RhIn2 (space group I4/mcm) by N12 => volume 19.5 Å³ per atom
LaSnSbO6 (space group P312) by mTASK (remark: doubtful) => hole mass (harmonic mean over directions) 2.556 m_e
InSbS4 (space group I-4) by r2SCAN => formation energy -0.35 eV per atom
ZrVS4 (space group P2/m) by r2SCAN+D3(BJ) => volume 20.0 Å³ per atom